Calculated properties

orthorhombic Cs₂Pb₂Cl₃I₂Br [#47] by r²SCAN+SOC (remark: doubtful: it includes the strain energy of another functional's geometry) → alloy formation enthalpy from the Pmmm parent compounds Cs₂Pb₂Cl₃Br₃ and Cs₂Pb₂Cl₃I₃ 5.733 meV atom⁻¹